Calculated properties

C3HfZr2 [P-3m1, No. 164], start: r²SCAN by G0W0@r2SCAN -> quasiparticle renormalization factor Z at E_F from G₀W₀ on top of r²SCAN 0.74, Fermi-level band narrowing in r2SCAN-based single-shot GW -1 %, G0W0 occupied bandwidth (r2SCAN starting point) 5.60 eV